Crystal	Space group	Method	Remark	Alloy formation enthalpy from the C2 parent compounds YInSc2Al2N6 and YInSc2Ga2N6 [meV/atom]
monoclinic Y2In2Sc4Al3GaN12	C2	B3LYP	doubtful: it includes the strain energy of another functional's geometry	-2.262